Calculated properties

- a free-standing (112) film of 8 cation layers cut from tetragonal (P42/nmc) HfO2, indexed on a 3.6 × 3.6 × 5.2 Å cell, with 1 H2O taken up on each face per 36 Å² cell: one-shot HSE06 on r²SCAN+rVV10 orbitals and geometries (remark: not checked against measurements) bulk energy of the parent phase with respect to monoclinic P21/c bulk 155.5 meV per cation
- slab model of the tetragonal ZrO₂ (112) surface (P42/nmc, free-standing, 8 cation layers), indices based on a 3.6 × 3.6 × 5.2 Å unit cell, F substituted for 3 O per 37 Å² on each face, 2 F per O removed: LDA on r²SCAN+rVV10 geometries (remark: not checked against measurements) bulk energy of the parent phase with respect to monoclinic P21/c bulk 54.7 meV per cation